DFT results

Compound  Space group  System  Theory  Remark  Result
SiMe3F adsorbed on amorphous SiO2 with 4.1 OH per nm²  -  molecular adsorption, coverage 0.69 nm⁻²  ωB97M-V//r²SCAN+rVV10  the same calculation in r2SCAN+rVV10 missed its lab check; one small patch, and a learned potential made the glass; the surface is metastable, as it has a lower form  E_ad (negative values indicate attraction to the surface) -0.90 eV
ZrNi4P2  P42/mnm  r2SCAN structure  PBEsol + Boltzmann transport with a constant mean free path  the same calculation in r2SCAN missed its lab check  n_H(295 K) from the magnitude of the mean Hall coefficient 13.3 ×10²² cm⁻³; μ_H(295 K) per nm of mean free path 0.388 cm2/V·s
F dopant at the O site of amorphous In-Ga-O with cation ratio In:Ga = 3:1  -  oxygen position formerly bound to four indium atoms at 2.15, 2.16, 2.17 and 2.21 Å, Fermi level at the bottom of the conduction band, relative to half a molecule each of F2 and O2  HISS  a learned potential made the glass; not checked against measurements; one site in one model; in a larger cell the conduction band may take its electrons  defect formation energy E^f[X^q] for q = -1 0.75 eV
orthorhombic PtF6  Pnma  -  optB88-vdW//rev-vdW-DF2  open d shells are described poorly without a U; only collinear orders in a small cell were searched  net magnetic moment per f.u. 2 μB; highest magnetic moment on any atom 0.83 μB
aluminium nitride  -  Ti(Al), 1 × 10²⁰ cm⁻³ neutral defects, each with 1 unpaired spin  PBEsol (partly with r²SCAN force constants) + T-matrix and Boltzmann transport  the same calculation in r2SCAN missed its lab check; leaves out scattering by the defect's spin or reorientation; the force constants are rough; sensitive to a small gap between the defect's levels  average inverse relaxation time for phonon-defect scattering at 2 THz 1.4 ns⁻¹; average inverse relaxation time for phonon-defect scattering at 3 THz 38 ns⁻¹; average inverse relaxation time for phonon-defect scattering at 4 THz 100 ns⁻¹; average inverse relaxation time for phonon-defect scattering at 6 THz 100 ns⁻¹; average inverse relaxation time for phonon-defect scattering at 8 THz 77 ns⁻¹; average inverse relaxation time for phonon-defect scattering at 12 THz 63 ns⁻¹
gas-phase dissociative electron attachment e⁻ + InMe2(OtBu) → InMe2⁻ + OtBu  -  -  ωB97M-V//ωB97X-D3(BJ)  not checked against measurements  reaction threshold energy from thermochemistry at 0 K 2.25 eV
excess Mg atom in non-crystalline Al2SiO5  -  charge state +2, averaged over the lowest-energy site in each cell  r2SCAN meta-GGA  a learned potential made the glass  Bader charge on the Mg atom 1.79 e; spin moment of the whole cell (N↑ − N↓) 0 μB
step from cyclo[C(CHC)CH(O)CHCCHCH]* and O* (initial state) to cyclo[C(CHC)CH(O)CHCCCH]* and OH* (final state) on the Ru(10-11) facet  -  -  harmonic transition-state theory on rev-vdW-DF2  this method missed its lab check on barriers  log10 of the site-normalized forward rate constant in s⁻¹ at unit coverages, 200 °C -6.6; log10 of the site-normalized forward rate constant in s⁻¹ at unit coverages, 300 °C -3.1; log10 of the site-normalized forward rate constant in s⁻¹ at unit coverages, 400 °C -0.7; lg(k_rev/s⁻¹) at 300 °C, site-normalised, unit coverages 1.6
amorphous oxide with a metal composition of In:Ga:Zn = 1:3:6  -  Zn atom (neighbours O at 1.93, 1.94, 2.00 and 2.01 Å; nearest metal Zn at 2.95 Å; 4.66 Å from the defect) at an O vacancy (charge +1; the missing O was bonded to 1 Ga and 3 Zn; nearest metals Zn at 1.7 Å, Zn at 2.0 Å, Zn at 2.6 Å, Ga at 2.7 Å and Ga at 3.4 Å)  r2SCAN meta-GGA  a learned potential made the glass; this form is never the stable one in HSE06  s-orbital spin population in the atom's PAW sphere 0.002 electrons; p-electron spin moment of the atom within its PAW sphere 0.001 electrons; d-projected spin population within the atomic PAW sphere 0.001 electrons
antipolar Pbca phase of HfO2 with La substituted on 6.25% of the cation sites and 1.56% of the O sites vacant for charge compensation  -  zero pressure, one Hf30La2O63 SQS  r²SCAN+rVV10  not checked against measurements  shortest cell edge in the pseudocubic setting 5.020 Å; b_pc (a_pc ≤ b_pc ≤ c_pc) 5.093 Å; maximum pseudocubic lattice parameter 5.250 Å
clean Cu(111) surface  -  Al atom (in Al2Cl5; bonded to 3 Cl, and to 3 Cu of the surface; one of 2 alike) of reacted Al2Cl6 (split into Al2Cl5 (on Cu) and Cl (on Cu)), surface coverage 1.14 nm⁻²  PBEsol ΔSCF on r²SCAN+rVV10 geometries  its lab check passed, but had no case like this; its calibration, in a metal, may not carry over; other products may be lower  Al 2p3/2 binding energy (referenced to the Fermi level, calibrated to one measured line) 73.98 eV
reaction MoHCp2* → MoH(Cp)* + (Cp)* on Mo(110)  -  -  harmonic transition-state theory on rev-vdW-DF2  this method missed its lab check on barriers; the saddle has no imaginary mode on a rigid slab  log10 k_fwd (s⁻¹) at 200 °C 9.5; log10 k_fwd (s⁻¹) at 300 °C 10.2; log10 k_fwd (s⁻¹) at 400 °C 10.6; lg(k_rev/s⁻¹) at 300 °C, site-normalised, unit coverages 7.5
amorphous GaZnO_x (Ga/Zn = 2/1)  -  Ga atom (bonded to 4 O; to 5 O without the defect; 3.67 Å from the defect) at interstitial H (charge +1; as a hydroxyl; nearest metals Ga at 2.4 Å, Ga at 2.5 Å, Zn at 2.8 Å, Zn at 2.9 Å and Zn at 3.3 Å)  r2SCAN meta-GGA  such values missed their lab check; a learned potential made the glass; includes a lasting rearrangement of the glass  C_Q(⁷¹Ga) 14.4 MHz; EFG tensor asymmetry 0.75
the gas-phase dissociative electron attachment e⁻ + ReO2(OMe) → ReO2 + OCH3⁻  -  -  B2GP-PLYP-D3(BJ)//ωB97X-D3(BJ)  not checked against measurements  reaction threshold energy from thermochemistry at 0 K 3.55 eV
bare Si(100), with buckled dimers (p(2×2))  -  reaction Ge2H6 → GeH2(GeH3)* + H*, 1.18 nm² cell, gas at 10 Pa  transition-state theory on optB88-vdW//r²SCAN+rVV10  r2SCAN+rVV10 missed its lab check on sticking probabilities; a lower path may exist; with estimated vibrations  log10 of the site-normalized net reaction rate in s⁻¹ at 150 °C, with competing channels neglected 4.3; log10 of the site-normalized net reaction rate in s⁻¹ at 250 °C, with competing channels neglected 4.3; log10 of the site-normalized net reaction rate in s⁻¹ at 350 °C, with competing channels neglected 4.2; log10 of the site-normalized net reaction rate in s⁻¹ at 450 °C, with competing channels neglected 4.0
amorphous SiO2 between TiN(001) electrodes with 1.7 more O per nm²  -  O vacancy (3.8 Å into the amorphous SiO2 from the electrode's outer plane; nearest its centre are Si at 1.3 Å, Si at 1.4 Å and O at 2.3 Å) in a stack  PBEsol on r²SCAN geometries  atoms' shifts narrowly missed their lab check; one small model of the interface  initial-state O 1s BE with the defect minus that without it, for one atom 4.2 Å from the defect center 0.03 eV; initial-state Ti 2p BE with the defect minus that without it, for one atom 4.2 Å from the defect center 0.01 eV; initial-state O 1s BE with the defect minus that without it, for one atom 4.3 Å from the defect center 0.01 eV
O-site N dopant in amorphous InGaZnO (In/Ga/Zn = 2/1/1)  -  where the host O had one 1.87 Å bond to Ga and two bonds to In of 2.10 and 2.25 Å  DD-PBE0  a learned potential made the glass; not checked against measurements, and a related check on crystals missed; one site in one model  E_c − ε(+/-) 0.95 eV; ε(+/-) − E_v 2.25 eV
reaction GaF3(CO)(g) → GaF2(CO)(g) + F(g)  -  -  B2GP-PLYP-D3(BJ)//ωB97X-D3(BJ)  not checked against measurements  bond strength (BDE, 0 K) 5.45 eV
Σ9 (110) twist grain boundary in bcc W  -  -  PBEsol+SOC + Landauer transport  the same calculation in r2SCAN missed its lab check  Sharvin-corrected specific resistance 1.96 fΩ m²; 1 − T̄ (T̄ = mean electron transmission probability) 59.6 %; Landauer conductance per unit area 0.3034 ×10¹⁵ S/m²
reduced-density amorphous InGaZnO4 (ρ = 5.53 g cm⁻³)  -  O atom (bonded to 3 In and 1 Zn at 2.03 to 2.21 Å), defect-free, melt-quenched sample 2  r2SCAN meta-GGA  such values missed their lab check; a learned potential made the glass  ¹⁷O quadrupolar coupling constant C_Q 2.55 MHz; EFG tensor asymmetry 0.34
wurtzite GaN with Sc on 25% of the cation sites, with the dopants filling adjacent basal planes in turn  -  stress-free, Ga36Sc12N48 cell  HSE06 hybrid DFT  not checked against measurements  clamped static relative permittivity perpendicular to the c axis 10.36; static dielectric constant along c at fixed strain 11.07
substitutional Mg_Hf in the a-HfO2-based stack between TiN(001) electrodes, O excess 5.2 nm⁻²  -  3.1 Å from the electrode's outer plane at interface 1, in the amorphous HfO2, at a site bonded to 1 N + 7 O, 8.6×10¹³ per cm²  LAK  one site in one model; includes a wider rearrangement of the stack; only its sign was checked against measurements  ΔΦ_B,n (> 0 when the effective work function increases) 0.14 eV
Ir(CH2CHCH2)3 adsorbate on Ir(211)  -  -  r²SCAN+rVV10//rev-vdW-DF2  the same calculation in rev-vdW-DF2 missed its lab check  adsorption energy, with more negative values meaning stronger binding -6.32 eV; ΔE_f (vs. Ir(s), CH4(g), H2(g)) 5.51 eV
CH3F* on Al/Co-terminated CoAl(110)  -  -  rev-vdW-DF2  -  ΔE_ZPE upon adsorption 0.02 eV; sum of net atomic Bader charges over the adsorbate -0.07 e; change in work function due to adsorption of one adsorbate per 0.91 nm² -0.62 eV; ω_max of the adsorbate (harmonic) 3057 cm-1
layered hexagonal (held flat) AlN with Zn on 8.33% of the cation sites and Ti on 8.33% of the cation sites  -  stress-free, one quasi-random Al40Zn4Ti4N48 cell  HSE06 on r²SCAN+rVV10 geometries  not checked against measurements  energy above the wurtzite phase 173.9 meV per formula unit
isolated slab with 8 metal-atom layers built from bulk ferroelectric Pca21 Hf0.5Zr0.5O2 in the (011) orientation  -  [001] polar axis, Hf and Zr on alternating atomic planes, HCl adsorbed on both surfaces at 1 per 37 Å² each  LDA on r²SCAN+rVV10 geometries  not checked against measurements; it may have no barrier to the lower form; sensitive to the arrangement of H; only metastable  vacuum level (VL) offset of the +P face with respect to the −P face -2.45 eV
gaseous MoO2Et  -  name: ethyldioxomolybdenum  binary-encounter-Bethe (BEB) theory on Hartree-Fock orbitals with an ωB97M-V threshold  not checked against measurements; Hartree-Fock's electronic state may differ from DFT's  total electron impact ionisation cross-section at 10 eV 0.115 Å²; total electron impact ionisation cross-section at 12 eV 0.350 Å²; total electron impact ionisation cross-section at 15 eV 1.15 Å²; total electron impact ionisation cross-section at 20 eV 3.45 Å²; total electron impact ionisation cross-section at 30 eV 7.18 Å²; total electron impact ionisation cross-section at 50 eV 10.6 Å²
free-standing (01-11) film of 6 cation layers cut from hexagonal (P-3m1) La2O3  -  indexed on a 3.9 × 3.9 × 6.1 Å cell, 2×1 cell, with 1 × (O replaced by 2 F) on each face per 55 Å² cell  r²SCAN+rVV10  not checked against measurements  mean cation q_Bader (cation layer 1 from the surface, two-face average) 2.12 e; mean cation q_Bader (cation layer 2 from the surface, two-face average) 2.08 e; mean cation q_Bader (cation layer 3 from the surface, two-face average) 2.08 e
reaction CCl2BrI(g) + e⁻ → CCl2I⁺(g) + Br⁻(g) + e⁻  -  -  CCSD(T)//ωB97X-D3(BJ)  not checked against measurements  reaction threshold energy from thermochemistry at 0 K 6.78 eV
4H-polytype SiC(0001) otherwise covered by H  -  reaction N2(g) → N2* (addition to dangling bonds; one N atom bonds to each site) at two neighbouring top atoms (bare Si and bare Si), 0.98 nm² surface cell  transition-state theory on r²SCAN+rVV10  this method missed its lab check on barriers; a spin crossing wasn't calculated; its electronic state is in doubt  log₁₀ of the rate of crossing the barrier from the gas, per free site, in s⁻¹, at p = 1 Torr and T = 1100 °C 3.5; log₁₀ of the rate of crossing the barrier from the gas, per free site, in s⁻¹, at p = 1 Torr and T = 1350 °C 3.6; log₁₀ of the rate of crossing the barrier from the gas, per free site, in s⁻¹, at p = 1 Torr and T = 1600 °C 3.7
Ta(NH2)F2* + HF* formation from Ta(NH2)(HF)F2* on the (10-11) plane of ε-TaN with a terminating N layer  -  -  harmonic transition-state theory on RPBE//rev-vdW-DF2  a reactant or product has no intact minimum  log10 k_fwd (s⁻¹) at 200 °C 13.0; log10 k_fwd (s⁻¹) at 300 °C 13.1; log10 k_fwd (s⁻¹) at 400 °C 13.1
gas-phase dissociative ionization e⁻ + AlH2(NEtMe) → AlH(NEtMe)⁺ + H + 2 e⁻  -  -  CCSD(T)//ωB97X-D3(BJ)  not checked against measurements  reaction threshold energy from thermochemistry at 0 K 9.91 eV